Simulation summary

compound, space group, system, functional, remark, result
Hf-Ru-Al compound Hf3Ru4Al, R-3m, "neutral vacancy on the Ru sublattice (14-fold site), 32-atom cell, from the pure elements", PBEsol, -, defect formation enthalpy ΔH_f 2.51 eV
Ba2SrFeO6, I4/m, "(100) surface, 5.9 Å film", HSEsol, doubtful: this k-mesh is coarse for a metal, ionization potential 4.74 eV
lead osmium oxide (PbOsO3), I41/amd, "neutral Os interstitial, 40-atom cell, from the pure elements", r2SCAN, -, defect formation enthalpy ΔH_f 4.28 eV
NdSbTe, P4/nmm, "(001)-oriented surface, 9.2 Å film", PBEsol, -, average nearest-neighbor distance 3.130 Å; slab thickness between the outermost nuclei 6.841 Å; min. internuclear distance 3.048 Å
MgLa2FeSe3S3, R3, -, PBEsol, -, total magnetic moment per atom 0.17 Bohr magnetons per atom
Ba-Sr-Ag compound Ba2SrAg, R3m, "neutral H interstitial defect, 28-atom cell, from the pure elements", PBEsol, -, defect formation enthalpy ΔH_f -0.88 eV
HfZr2Se3Te3, -, "Sb substituting for Te (site 3 of 3) in a sheet, 1 in 9", r2SCAN, -, unit-cell edge length a 3.852 Å; lattice constant b 20.29 Å; distance between the outermost atomic planes 3.748 Å; mean distance between the dopant and its 3 nearest neighbours 2.891 Å; per-atom area change ΔA/A_0 -1.046 %
AuSnSbTe3, P21/m, -, HSE06, doubtful: it includes the strain energy of another functional's geometry, formation enthalpy -0.10 eV per atom